| compound | method | result |
|---|---|---|
| Pmc2₁ AlInN₂ (100) [wurtzite (11-20)] deposited on P4̄m2 AlInAs₂ (112) [zincblende (110)] | r2SCAN+rVV10 with HSE06 band edges | VBM of AlInN₂ relative to AlInAs₂ -1.06 eV; CBM of AlInN₂ relative to AlInAs₂ 0.06 eV |
| tetragonal zirconia-structured HfO₂ (001) with a Ta (110) overlayer | r2SCAN+rVV10 with HSE06 band edges | electron injection barrier 1.63 eV |